SrAl$_2$As$_2$ [R$\bar{3}$m], at 300 K / r2SCAN+rVV10 / 50% thermal conductivity accumulation frequency: 80 1/cm / 90% thermal conductivity accumulation frequency: 139 1/cm
AlGeSe$_3$ [P$\bar{3}$1m], at 600 K / r2SCAN+rVV10 / 50% thermal conductivity accumulation frequency: 46 1/cm / 90% thermal conductivity accumulation frequency: 88 1/cm